Computed values

At the PBEsol ΔSCF on HSE06 geometries level, an Al atom (bonded to 3 N at 1.81 to 1.82 Å; 2.4 Å from the defect's centre; 0.8 Å into the Al0.25Ga0.75N from the interface at the N face (000-1) of GaN) at an N vacancy (charge +3; 1.6 Å into the Al0.25Ga0.75N from the interface at the N face (000-1) of GaN) in a stack of pseudomorphic Al0.25Ga0.75N on GaN(0001) (remark: atoms' shifts narrowly missed their lab check; one small model of the interface; the alloy is an ordered stand-in; a final state kept from drawing electrons into an empty level; the frozen core made Al's shifts 12% off in test molecules) shows a ΔE_B(Al 2p) with respect to the mean E_B inside the Al₀.₂₅Ga₀.₇₅N without the defect of 1.58 eV, an initial-state Al 2p CLS vs. the mean line of the defect-free Al₀.₂₅Ga₀.₇₅N interior of 1.68 eV and an Al 2p core-level shift due to final-state screening, measured from the interior average of the Al₀.₂₅Ga₀.₇₅N with the defect absent of -0.10 eV.
According to DFT-r2SCAN, S on C's site next to S on C's site in 4H-SiC in P63mc (4H polytype, charge 0, on the C site with 4 Si at 1.89 Å and the C site with 4 Si at 1.88 to 1.90 Å) has a q_Bader(Si) for one atom 1.8 Å from the defect center of 1.91 e, a net Bader charge of one silicon atom located 2.6 Å from the center of the defect, for the lower-valued of 2 kinds of site there of 1.99 e, a Si Bader charge averaged over 2 atoms of the type with the higher signed value among 2 types 2.6 Å from the defect center of 2.72 e, a mean Bader charge per atom for 2 C atoms lying 2.7 Å from the defect center of -2.79 e, a mean Bader charge per atom for 2 C atoms lying 2.8 Å from the defect center of -2.80 e and a mean Bader charge per atom for 2 Si atoms lying 3.2 Å from the defect center of 2.71 e.
At the DD-r2SCAN level, the (Al_Zr–Ti_Hf) defect complex in ordered Hf₀.₅Zr₀.₅O₂ in Pc, no. 7 (ordered phase of the alloy, minimum-energy defect configuration at each q) (remark: the pair may not be bound; not checked against measurements) shows an Ω_rel for q = -3 with E_F at the valence-band maximum of 2.9 Å3 and a relaxation volume at charge -3, Fermi level at the bottom of the conduction band of -3.6 Å3.
According to r2SCAN ΔSCF on r2SCAN+rVV10 geometries, a C atom (in CHNiO2; bonded to H, 2 O and Ni) of the adsorbed product of the step O-Ni(C5H5)* + HCOOH → O-Ni(O2CH)* + CpH (earlier: NiCp2 binds at O-H and loses Cp as CpH) on hydroxylated α-cristobalite SiO₂(101) (single silanols, 4.9 OH/nm²) (surface coverage 0.61 nm⁻²) (remark: not checked against measurements; the product may have lower forms) has an initial-state effect on the carbon 1s binding-energy shift with respect to C bound to H and 2 O in gas-phase HCOOH of 0.29 eV.
According to RPBE//rev-vdW-DF2, the elementary step BH₃* → BH₂* + H* on N(CH₃)₂-covered Mo(110) with 4.5 preadsorbed N(CH₃)₂ per nm² (in-plane cell area 1.12 nm²) (remark: not checked against measurements; the layer rearranges into a higher form than its reference, and a lower one may exist) has a reaction energy at infinite separation of the adsorbed species of -0.26 eV.
At the rev-vdW-DF2//r2SCAN+rVV10 level, the etch step ClF3(g) → ClF2 (near the surface, with no covalent bond to it) + F (held as an anion, near the surface but with no covalent bond to it), with none of the surface's bonds parted (the first reaction of ClF3 near the Si-N back bond (to *NH) of (*N)2(*NH)SiF) on β-Si₃N₄(0001) terminated with 6.0 NH₂/nm² and 6.0 NH/nm² (surface area of 1.50 nm² per cell) (remark: not checked against measurements; the gas has taken charge in one state, which semilocal DFT tends to put too low) shows a product energy with respect to the separated reactants of -0.84 eV.
At the ωB97M-V without VV10//ωB97X-D3(BJ) level, gaseous SiCl3(iPr-amd) (name: trichloro(N,N'-diisopropylacetamidinato)silane) (remark: not checked against measurements) shows a static isotropic electronic polarizability α_iso of 26.2 Å3.
According to transition-state theory on r2SCAN+rVV10 with RPBE's prefactor, a single Zn adatom at a close-packed step of fcc Co(100) (remark: this method missed its lab check on barriers) has a rate constant k(25 °C) per path for hops along the step's lower edge of 4.3e+06 s⁻¹, a rate constant k(100 °C) per path for hops along the step's lower edge of 6.4e+07 s⁻¹, a rate constant k(250 °C) per path for hops along the step's lower edge of 1.4e+09 s⁻¹ and a rate constant k(400 °C) per path for hops along the step's lower edge of 7.7e+09 s⁻¹.
According to PBEsol on HSE06 geometries, B on Ge's site next to S on Ge's site in diamond-cubic Ge in Fd-3m (at the measured lattice, charge 0, spin 1/2, about Cs symmetry) has a net spin magnetization summed over all B sites of 0.03 electrons, a net spin magnetization summed over all Ge sites of 0.89 electrons and a net spin magnetization summed over all S sites of 0.08 electrons.
According to rev-vdW-DF2, TaF₄/Al-terminated Al₃Ta(110) with an I precoverage of 2.9 nm⁻² (in-plane cell area 1.4 nm²) (remark: this method missed its lab check on clean surfaces) has an energy of adsorption (negative = exothermic) of -3.13 eV and a shift in adsorption energy vs. the clean surface (positive if weaker) of -0.04 eV.
At the level of a collision-limit estimate on r2SCAN-D4//PBE0-D3(BJ) with Lindemann falloff, the gas-phase reaction CF2C(OH)CHC(CF3)OH → CF2C(O)CHC(CF3)OH + H (remark: not checked against measurements) shows a lg(k_upper / s⁻¹) at 300 °C, 100 Pa of N₂ of -7.8.
According to r2SCAN+rVV10//rev-vdW-DF2, the reaction Ni(CH2CHCH2)(Cp)* + H* → Ni(Cp)* + CH3CHCH2* on Al-terminated NiAl(100) (remark: this method puts whole depositions too far uphill) has a reaction energy at infinite separation of the adsorbed species of -0.98 eV.
According to r2SCAN+rVV10, polar orthorhombic HfO₂ (space group 29) with cation-site In at 6.25% and compensating O vacancies on 1.56% of the O sublattice ((111) film with ε_xx = ε_yy = +2% in the film plane, one Hf₃₀In₂O₆₃ SQS supercell, homogeneous reversal via space group Pbcm, O atoms traversing the cation planes) has a volume per cation site at the transition state of 33.64 Å3 and a calculated bandgap energy (at the transition state) of 3.88 eV.
According to B3LYP-D4/C-PCM with no outer waters, [TaO(C₂H₃O₂)₂(OH)₂(H₂O)]- in aqueous media (distorted octahedral, singlet, ligand bound by 2 carboxyl O; ligand, in any protonation state: acetate) has an O–H bond length of the H with the most positive partial charge of 0.969 Å, a zero-point energy correction of 407.5 kJ mol⁻¹ and a coordination number of tantalum of 6.
According to ωB97M-V//ωB97X-D3(BJ), gaseous Hf(OMe)4(SMe2) (name: (dimethyl sulfide)tetramethoxohafnium) has a S 3p component of the MO hosting the attached electron after dissociation of the anion of 78 %, a C 2p component of the MO hosting the attached electron after dissociation of the anion of 13 %, a H 1s component of the MO hosting the attached electron after dissociation of the anion of 4 % and a root-mean-square radius of the orbital occupied by the excess electron in the dissociated anion of 1.9 Å.
At the r2SCAN ΔSCF level, the nearest metal to an H on metal at an O vacancy holding one H (charge -1; with two electrons trapped on metals) in amorphous GaZnO_x (Ga/Zn = 5/1) (remark: not checked against measurements; a learned potential made the glass) shows a 1-sigma scatter of the Zn 2p core-electron binding energy shift (ΔCEBE) across 4 sites where the atom concerned is zinc of 0.20 eV.